With DFT (PBEsol), we obtain for ferrous fluoride (FeF2) [P42/mnm, No. 136] ([110] axis strained uniaxially by -1%) (remark: not the ground state) a net magnetic moment μ of 1.3 μ_B/atom. Measurements on FeF2 (amorphous) find a saturation moment per atom of 1.3 μB (film, approximate; saturated at high field, below 21 K, magnetization). Calculations on a 2D form of V2CO2 with RPBE yield a net magnetic moment μ of 0.3 μ_B/atom. Calculations on ZnNiTi2O6 [R3, No. 146] with DFT (PBE) yield a net magnetic moment μ of 0.2 μ_B/atom. With hybrid DFT (HSE06), we obtain for GeCr2SiSe6 [R3, No. 146] a net magnetic moment μ of 0.6 μ_B/atom.